{"formula": "amorphous In-Ga oxide (In:Ga = 1:1)", "case": "O atom (bonded to 3 In; 3.91 Å from the defect) at an O vacancy holding two H (charge 0; as two H on metals; the missing O was bonded to 2 In and 1 Ga; nearest metals Ga at 1.9 Å, In at 2.1 Å, In at 2.2 Å, Ga at 3.6 Å and In at 3.7 Å)", "xc": "DFT-r2SCAN", "remark": "such values missed their lab check; a learned potential made the glass", "quadrupole coupling C_Q of ¹⁷O [MHz]": 5.93, "field-gradient asymmetry η": 0.66}
{"formula": "gaseous AlF3(SMe2)", "case": "name: (dimethyl sulfide)trifluoroaluminium", "xc": "binary-encounter-Bethe (BEB) theory on Hartree-Fock orbitals with an ωB97M-V threshold", "remark": "not checked against measurements", "peak total electron-impact ionization cross section [Å²]": 12.8, "electron energy at the peak of the ionization cross section [eV]": 92}
{"formula": "zinc-blende InP", "sg": "F-43m", "case": "interstitial P, charge +2, spin 1/2, about C3v symmetry, nucleus: In with 4 P at 2.55 to 2.57 Å, 5.76 Å from the atom with the most spin", "xc": "DD-PBE0 on HSE06 geometries", "remark": "this charge is never the stable one; the isotropic part lacks core polarization", "isotropic ¹¹⁵In hyperfine coupling a [MHz]": 32.8, "axial ¹¹⁵In hyperfine coupling b (A∥ = a + 2b) [MHz]": 6.07}
{"formula": "tetragonal (P42/nmc) HfO2 with Mg on 3.12% of the cation sites and compensating vacancies on 1.56% of the O sites", "case": "clamped to the polar phase's (001) plane at -3% biaxial strain, in its own lowest orientation, one quasi-random Hf31MgO63 cell", "xc": "DFT-r2SCAN", "remark": "the same calculation in r2SCAN+rVV10 missed its lab check; the tetragonal cell is distorted, and is tetragonal only on average", "energy relative to the polar Pca21 film [meV per formula unit]": 23.5}
{"formula": "zinc-blende GaAs", "case": "lithium replacing gallium, N_defect = 1e20 cm^-3, charge state -2, free-carrier scattering omitted", "xc": "r²SCAN + T-matrix and Boltzmann transport", "remark": "this method missed its lab check on dopants that give free carriers; the defect's scattering is probably a little low; the change in the bonds probably reaches beyond the atoms calculated", "mean phonon-defect scattering rate from the force-constant change alone (0.5 THz) [ns⁻¹]": 0.050, "mean phonon-defect scattering rate from the force-constant change alone (1 THz) [ns⁻¹]": 1.1, "mean phonon-defect scattering rate from the force-constant change alone (1.5 THz) [ns⁻¹]": 15, "mean phonon-defect scattering rate from the force-constant change alone (2 THz) [ns⁻¹]": 84, "mean phonon-defect scattering rate from the force-constant change alone (3 THz) [ns⁻¹]": 49, "mean phonon-defect scattering rate from the force-constant change alone (4 THz) [ns⁻¹]": 46}
{"formula": "zb-GaN:Er with Er on 41.7% of cation sites", "case": "relaxed lattice parameters and positions (zero stress), one Ga28Er20N48 SQS, no configurational averaging", "xc": "DFT (LDA)", "remark": "not checked against measurements", "lattice constant a [Å]": 4.733}
{"formula": "fifth intermediate in the aqueous cleavage of the Si-N bond of Si(NH2)3-N(CH3)SiH3 (a cluster model of SiCN) by acid hydrolysis with H3O⁺", "case": "3 further explicit waters, etchant at 1 mol/L, associative path; at this point: adduct", "xc": "B3LYP-D4/C-PCM", "Si-N distance (bond to the leaving group) [Å]": 1.962}
{"formula": "the aqueous oxidation of the Si-Si bond of Si(OH)-Si across the dimer of a nine-atom cage cut from Si(100) and capped with H (a cluster model of silicon) by peracetic acid", "case": "3 further explicit waters, etchant at 1 mol/L, multistep oxidation", "xc": "LC-ωPBE-D3(BJ)/SMD//B3LYP-D4", "remark": "this method missed its lab check; the change with temperature is unreliable", "log10 of the Eyring rate per bond in s⁻¹ (80 °C, 1 mol/L of etchant)": -3.0}
{"formula": "gaseous ZnMe(CH2tBu)", "case": "name: methyl(neopentyl)zinc", "xc": "ωB97M-V//ωB97X-D3(BJ)", "remark": "not checked against measurements", "adiabatic ionization energy [eV]": 8.32}
{"formula": "bare Mo(110)", "case": "O atom (in CO; bonded to C, and to Mo of the surface) of reacted CO2 (split into O (on Mo) and CO (on Mo)), coverage 0.89 per nm²", "xc": "r²SCAN ΔSCF on r²SCAN+rVV10 geometries", "remark": "not checked against measurements; other products may be lower", "core-level O 1s binding-energy shift (relative to O bonded to C in gaseous CO2, after adding the adsorbate-free surface's work function) [eV]": -5.80, "initial-state part of the O 1s shift (relative to O bonded to C in gaseous CO2, after adding the adsorbate-free surface's work function) [eV]": -0.66, "final-state (screening) part of the O 1s shift (relative to O bonded to C in gaseous CO2, after adding the adsorbate-free surface's work function) [eV]": -5.14}
{"formula": "a-SiO2 (4.1 OH/nm²)", "case": "reaction O-H* + MoF6 → O-MoF5* + HF at a full inhibitor layer of trimethoxy(propyl)silane (bound by Si(nPr)(OMe)3 + H* → SiC5H13O2* + CH4O; 2.8 per nm²), in-plane cell area 1.45 nm², pressure of the gas 10 Pa", "xc": "transition-state theory on r²SCAN+rVV10", "remark": "not checked against measurements; one patch of a glass that a learned potential made; the slab has a lower form; with estimated vibrations", "log10 of the prefactor of the reaction from the adsorbed state in s⁻¹ (400 °C)": 12.4, "log10 of the rate constant of the reaction from the adsorbed state in s⁻¹ (400 °C)": -2.8}
{"formula": "H interstitial in an amorphous Ga-Zn mixed oxide (Ga:Zn = 1:1 by moles of metal)", "case": "S3 (162-atom structural model)", "xc": "DD-PBE0", "remark": "a learned potential made the glass; the activation energy is too high, to judge by measurements; the highest saddle's energy is only estimated", "long-range migration barrier from the deepest site (charge +1) [eV]": 1.47}
{"formula": "non-crystalline InGaZnO4 formed by cooling at 270 kelvin per picosecond", "case": "In atom (with a share of the trapped electrons; neighbours O at 2.08, 2.13, 2.21 and 2.30 Å; nearest metal Zn at 2.96 Å; 1.92 Å from the defect) at an O vacancy (charge 0; the missing O was bonded to 2 In and 2 Zn; nearest metals Zn at 1.7 Å, In at 1.9 Å, In at 2.1 Å, Zn at 2.6 Å and Zn at 3.2 Å)", "xc": "HSE06 on r²SCAN geometries", "remark": "such values missed their lab check, which had only other elements; a learned potential made the glass", "quadrupole coupling C_Q of ¹¹⁵In [MHz]": 262, "field-gradient asymmetry η": 0.41}
{"formula": "gas-phase silyl group transfer between SiCl4 and SiH4 producing SiH3SiCl3 and HCl", "xc": "PBE0-D3(BJ)//ωB97X-D3(BJ)", "remark": "not checked against measurements", "reaction enthalpy at 298 K [kJ/mol]": 75.6}
{"formula": "HNMe2 adsorbed on amorphous HfO2 with 6.7 OH per nm²", "case": "coverage 0.84 per nm², intact", "xc": "r²SCAN+rVV10", "remark": "one small patch, and a learned potential made the glass", "net Bader charge on the adsorbate [e]": 0.06, "vacuum level shift on adsorption [eV]": -0.40}
{"formula": "amorphous In-Ga-Zn oxide (In:Ga:Zn = 4:2:3)", "case": "Zn atom (bonded to 4 O at 1.95 to 2.01 Å), defect-free, quenched sample 6", "xc": "LAK on r²SCAN geometries", "remark": "such values missed their lab check; a learned potential made the glass", "quadrupole coupling C_Q of ⁶⁷Zn [MHz]": 11.0}
{"formula": "an adlayer of PF3 on Si-terminated tetragonal MoSi2(112)", "case": "1.24 nm² cell", "xc": "rev-vdW-DF2", "remark": "not checked against measurements", "mean adsorption energy per adsorbate (negative if bound) (0.8 per nm²) [eV]": -0.40, "mean adsorption energy per adsorbate (negative if bound) (1.6 per nm²) [eV]": -0.38, "mean adsorption energy per adsorbate (negative if bound) (2.4 per nm²) [eV]": -0.35, "mean adsorption energy per adsorbate (negative if bound) (3.2 per nm²) [eV]": -0.36, "mean adsorption energy per adsorbate (negative if bound) (4.0 per nm²) [eV]": -0.35}
{"formula": "In-Ga-O in the amorphous phase (In:Ga at. ratio 3:1)", "case": "O atom (bonded to 3 In and 1 Ga at 1.85 to 2.57 Å), pristine, quenched model 4", "xc": "HSE06 on r²SCAN geometries", "remark": "such values missed their lab check; a learned potential made the glass", "quadrupole coupling C_Q of ¹⁷O [MHz]": 2.67}
{"formula": "splitting of chemisorbed MoO2 into adsorbed MoO and an oxygen adatom on Si-terminated Mo3Si(110)", "xc": "RPBE//rev-vdW-DF2", "remark": "this method puts whole depositions too far uphill", "reaction energy (each species adsorbed separately) [eV]": 0.94}
{"formula": "bare Ru(0001) slab", "case": "reaction Hf(NMe2)4 → C8H23HfN4* + H* (by C-H scission; Hf(NMe2)4 = tetrakis(dimethylamido)hafnium) at a full inhibitor layer of CF3COOH (bound by CF3COOH → C2O2F3* + ½ H2; 6.3 per nm²), 1.57 nm² surface unit cell", "xc": "optB88-vdW//r²SCAN+rVV10", "remark": "not checked against measurements; other bonds change too; the inhibitors move aside, over an unknown barrier", "reaction energy (from the separated reactants to the adsorbed products) [eV]": 0.79}
{"formula": "P42/nmc-phase ZrO2 whose cation sites are 6.25% Sc and whose O sites are 1.56% vacant, the vacancies compensating the dopant", "case": "on a (001) polar-phase template at -1% epitaxial strain, in its own energetically favored orientation, one Zr30Sc2O63 quasirandom configuration", "xc": "DFT-r2SCAN", "remark": "the same calculation in r2SCAN+rVV10 missed its lab check", "energy relative to the polar Pca21 film [meV per formula unit]": 15.1}
{"formula": "H2O adsorbed on chlorinated rutile TiO2(110), with 2.6 terminal Cl and 2.6 bridging Cl per nm²", "case": "coverage 0.87 per nm², intact", "xc": "RPA+rSE@PBEsol//r²SCAN+rVV10", "remark": "not checked against measurements; depends on the slab's thickness", "adsorption energy (negative if bound) [eV]": -1.40}
{"formula": "Ce-alloyed polar Pca2₁ Hf0.5Zr0.5O2 with Ce on 6.25% of cation sites", "case": "(111)-oriented film, ε = -1% (biaxial), one Hf15Zr15Ce2O64 special quasirandom structure, monodomain, x1 along the long cell axis, x3 along P referenced to fluorite", "xc": "r²SCAN+rVV10", "remark": "not checked against measurements", "piezoelectric constant e33 [C/m²]": -1.72, "piezoelectric constant e31 [C/m²]": -1.36, "piezoelectric constant e32 [C/m²]": -1.66, "piezoelectric constant e15 [C/m²]": -0.15, "piezoelectric constant e24 [C/m²]": 0.71}
{"formula": "V_O near the interfaces of a HfO2/SiO2 bilayer on Si(110)", "case": "site bound to 3 Hf in a-HfO2, 0.9 Å away from interface 2, the first between SiO2 and HfO2", "xc": "DFT-HSE06", "remark": "one site in one model; a metastable level; a lower structure may be missing; this method missed its lab check", "transition level above valence band of Si (+2/+1) [eV]": 0.95, "transition level below conduction band of Si (+2/+1) [eV]": 0.18, "transition level above valence band of amorphous SiO2 (+2/+1) [eV]": 4.66, "transition level below conduction band of amorphous SiO2 (+2/+1) [eV]": 2.81, "transition level above valence band of amorphous HfO2 (+2/+1) [eV]": 3.78, "transition level below conduction band of amorphous HfO2 (+2/+1) [eV]": 1.78}